DFT results

* gas-phase dissociation Rh(iPr-amd)(CO) → Rh(CO) + iPr-amd, iPr-amd: N,N'-diisopropylacetamidinato: B2GP-PLYP-D3(BJ)//ωB97X-D3(BJ) (remark: not checked against measurements) BDE at 0 K 3.51 eV
* amorphous phase of In-Ga-Zn-O with 2:1:3 cation stoichiometry, O atom (bonded to 1 In and 3 Zn; 3.77 Å from the defect) at interstitial H (charge -1; as a hydroxyl; nearest metals Zn at 2.5 Å, Zn at 2.6 Å, In at 2.7 Å, In at 2.9 Å and Zn at 2.9 Å): r2SCAN (remark: such values missed their lab check; a learned potential made the glass; it may ionize in a larger cell; metals trap two of the electrons, and in HSE06 such forms are almost never as stable as charge +1) C_Q (e²qQ/h) of ¹⁷O 2.35 MHz, quadrupole asymmetry parameter η 0.25